According to DFT (PBEsol), Mg2Mn2Te3Se (Fmm2) (remark: not the ground state) has a magnetocrystalline anisotropy per volume (positive for an easy axis) of 0.322 MJ/m³, an orbital moment of the most magnetic element of 0.025 μB, an energy of mixing from MgMnTe2 and MgMnSe2 in the P-4m2 structure of 5.928 meV/atom, a Poisson's ratio (Hill average) of 0.375, a longitudinal speed of sound in a polycrystal of 3.688 km/s and a transverse speed of sound in a polycrystal of 1.648 km/s. At the DFT (PBEsol) level, MnSi2 (I4/mmm) shows a magnetocrystalline anisotropy per volume (positive for an easy axis) of 0.122 MJ/m³, an orbital moment of the most magnetic element of -0.002 μB and a Poisson's ratio (Hill average) of 0.238. According to DFT-LDA, Fe2PdPt5 (I4/mmm) (remark: not the ground state) has a magnetocrystalline anisotropy per volume (positive for an easy axis) of 5.204 MJ/m³, an orbital moment of the most magnetic element of 0.082 μB, an energy of mixing from FePd3 and FePt3 in the Pm-3m structure of -8.395 meV/atom, a Poisson's ratio (Hill average) of 0.330, a longitudinal speed of sound in a polycrystal of 4.754 km/s and a transverse speed of sound in a polycrystal of 2.394 km/s.